Computed values

half-Heusler CuMgBi, under an applied pressure of 3 GPa | HSE06 | mean density of states in a window of roughly ±0.2 eV centred on E$_F$: 0.134 states/eV per atom
ZrAl$_2$ (No. 191) | WC+SOC | mean density of states in a window of roughly ±0.2 eV centred on E$_F$: 0.406 states/eV per atom
InAlPSb (No. 160), ε$_{biax}$ = -2.4% in the (0001) plane | r2SCAN | mean density of states in a window of roughly ±0.2 eV centred on E$_F$: 0.065 states/eV per atom | strain-induced change in total energy: 12.33 meV per atom | mean in-plane stress (negative in compression): -3.036 GPa
VP$_4$ (No. 15) | LDA (VWN) | mean density of states in a window of roughly ±0.2 eV centred on E$_F$: 0.476 states/eV per atom
SrPtGa$_3$ (No. 107) | r2SCAN | mean density of states in a window of roughly ±0.2 eV centred on E$_F$: 0.383 states/eV per atom | intraband plasma frequency ω$_p$ (isotropic average): 5.634 eV | intraband plasma frequency ω$_p$ (E ∥ ab): 5.968 eV | intraband plasma energy for polarisation parallel to the c axis: 4.899 eV | orientationally averaged ρλ figure of merit: 12.76 10⁻¹⁶ Ω m² | basal-plane resistivity scaling figure of merit (ρ$_{0λ}$): 11.18 10⁻¹⁶ Ω m²
W$_3$Rh$_5$ (No. 38) | v2-sregTM | mean density of states in a window of roughly ±0.2 eV centred on E$_F$: 0.802 states/eV per atom
Sc$_2$Co (No. 140) | HSE06 | mean density of states in a window of roughly ±0.2 eV centred on E$_F$: 0.825 states/eV per atom
YCu$_2$Al$_3$ (No. 191) | WC | mean density of states in a window of roughly ±0.2 eV centred on E$_F$: 0.263 states/eV per atom
In$_2$AlNSb$_2$ (No. 156) | r2SCAN | mean density of states in a window of roughly ±0.2 eV centred on E$_F$: 0.165 states/eV per atom | intraband plasma frequency ω$_p$ (isotropic average): 2.074 eV | intraband plasma frequency ω$_p$ (E ∥ ab): 2.233 eV | intraband plasma energy for polarisation parallel to the c axis: 1.712 eV | orientationally averaged ρλ figure of merit: 63.81 10⁻¹⁶ Ω m² | basal-plane resistivity scaling figure of merit (ρ$_{0λ}$): 56.59 10⁻¹⁶ Ω m²
ZrTaSi (No. 139) | LDA | mean density of states in a window of roughly ±0.2 eV centred on E$_F$: 0.482 states/eV per atom
Ag$_4$Al (No. 71), under an applied pressure of 10 GPa | r2SCAN | mean density of states in a window of roughly ±0.2 eV centred on E$_F$: 0.221 states/eV per atom
BaSrPdGa (No. 160) | HSE06 | mean density of states in a window of roughly ±0.2 eV centred on E$_F$: 0.839 states/eV per atom | average electron speed at the Fermi level: 3.952 10⁵ m/s | polycrystalline shear modulus in the Voigt-Reuss-Hill approximation: 3.88 GPa | aggregate Young's modulus Y (VRH): 10.88 GPa | elastic constant C$_{11}$: 35.95 GPa | elastic constant C$_{12}$: 28.44 GPa
Ta$_2$CoAl$_3$ (No. 166) | PBEsol | mean density of states in a window of roughly ±0.2 eV centred on E$_F$: 0.784 states/eV per atom | polycrystalline shear modulus in the Voigt-Reuss-Hill approximation: 118.7 GPa | aggregate Young's modulus Y (VRH): 293.3 GPa | elastic constant C$_{11}$: 331.9 GPa | elastic constant C$_{12}$: 94.99 GPa | elastic constant C$_{13}$: 114.4 GPa
TaTi$_2$S$_5$Se (No. 156) | BEEF-vdW (remark: doubtful: it relaxed to a cell whose proportions differ from the given one's by over 8%) | mean density of states in a window of roughly ±0.2 eV centred on E$_F$: 0.422 states/eV per atom
In$_4$AsP$_3$ (No. 221), +2% axial strain in the [110] direction | HSE06 (remark: doubtful: the k-mesh, or the interpolation on it, may be too coarse) | mean density of states in a window of roughly ±0.2 eV centred on E$_F$: 0.358 states/eV per atom
LaPd$_2$Ga (No. 166) | HSE06 | mean density of states in a window of roughly ±0.2 eV centred on E$_F$: 0.507 states/eV per atom | average electron speed at the Fermi level: 6.733 10⁵ m/s | polycrystalline shear modulus in the Voigt-Reuss-Hill approximation: 30.28 GPa | aggregate Young's modulus Y (VRH): 81.51 GPa | elastic constant C$_{11}$: 149.1 GPa | elastic constant C$_{12}$: 75.28 GPa
AgLa$_2$Y (No. 123) | optB88-vdW | mean density of states in a window of roughly ±0.2 eV centred on E$_F$: 1.164 states/eV per atom
Co$_2$PdSn$_4$ (No. 166), ε$_{biax}$ = +0.75% in the (0001) plane | r²SCAN+SOC | mean density of states in a window of roughly ±0.2 eV centred on E$_F$: 0.594 states/eV per atom | strain-induced change in total energy: 1.227 meV per atom | mean in-plane stress (negative in compression): 1.395 GPa
Ti$_2$HfNbRu$_4$ (No. 123) | optPBE-vdW | mean density of states in a window of roughly ±0.2 eV centred on E$_F$: 0.623 states/eV per atom
ScMnAsO (No. 129), +1% biaxial strain in (001), no Poisson relaxation | PBEsol | mean density of states in a window of roughly ±0.2 eV centred on E$_F$: 0.363 states/eV per atom | near-E$_F$ spin polarization: -41.33 % | largest on-site spin moment: 1.703 μB | strain-induced change in total energy: 2.611 meV per atom | mean in-plane stress (negative in compression): 2.829 GPa
Ba2Mn3As2O2 (I-4m2) | PBEsol | mean density of states in a window of roughly ±0.2 eV centred on E$_F$: 0.410 states/eV per atom | near-E$_F$ spin polarization: -43.87 % | largest on-site spin moment: 3.607 μB
Ag$_2$CuSi (No. 123) | vdW-DF3-opt1 | mean density of states in a window of roughly ±0.2 eV centred on E$_F$: 0.316 states/eV per atom | average electron speed at the Fermi level: 9.340 10⁵ m/s
Cu3Al (P63/mmc) | LDA | mean density of states in a window of roughly ±0.2 eV centred on E$_F$: 0.301 states/eV per atom
AuSnIn$_2$ (No. 6), cell parameters taken from AuAgIn$_2$ | r2SCAN | mean density of states in a window of roughly ±0.2 eV centred on E$_F$: 0.338 states/eV per atom | average electron speed at the Fermi level: 10.92 10⁵ m/s | intraband plasma frequency ω$_p$ (isotropic average): 8.461 eV | orientationally averaged ρλ figure of merit: 8.768 10⁻¹⁶ Ω m²